Computed values

r2SCAN+rVV10 predicts that potassium hexafluorozirconate (K<sub>2</sub>ZrF<sub>6</sub>) [C2/c] has a shear modulus of 25 GPa and a Young's modulus of 63 GPa.
r2SCAN+rVV10 gives KCdAs (potassium cadmium arsenide) [P6<sub>3</sub>/mmc] a shear modulus of 21 GPa and a Young's modulus of 52 GPa.
r2SCAN+rVV10 predicts that RbCu2TaTe4 [Ama2] has a shear modulus of 9 GPa and a Young's modulus of 25 GPa.
DFT (r2SCAN) predicts that CaPtSi (calcium platinum silicide) [P2<sub>1</sub>3] has a shear modulus of 23 GPa and a Young's modulus of 64 GPa.
r2SCAN+rVV10 gives Cs<sub>2</sub>LiLuI<sub>6</sub> (cesium lithium lutetium iodide) [Fm-3m] a shear modulus of 10 GPa and a Young's modulus of 26 GPa.
DFT (r2SCAN) predicts that fluorite-type rhodium dihydride has a shear modulus of 38 GPa and a Young's modulus of 107 GPa.
DFT (r2SCAN) predicts that WH<sub>2</sub> (tungsten hydride) [Fm-3m] has a shear modulus of 100 GPa and a Young's modulus of 265 GPa.
DFT (r2SCAN) predicts that AgMg2InS4 [Pmn21] has a shear modulus of 18 GPa and a Young's modulus of 48 GPa.